H-covered 4H-SiC(11-20), neutral P atom on C's site, 1.07 nm² cell
functional: rev-vdW-DF2//r2SCAN+rVV10
remark: r2SCAN+rVV10 missed its lab check
E(top layer) − E(layer 5), negative if segregation is favourable: -1.09 eV
segregation energy from the fifth atomic layer to the second atomic layer (negative if favourable): -0.36 eV
segregation energy from the fifth atomic layer to the third atomic layer, negative if favourable: -0.04 eV
segregation energy from the fifth atomic layer to the fourth atomic layer (negative if favourable): -0.02 eV
segregation energy from the fifth atomic layer to the top atomic layer, with that site's H gone to the gas as ½ H2 (negative if favourable): -2.58 eV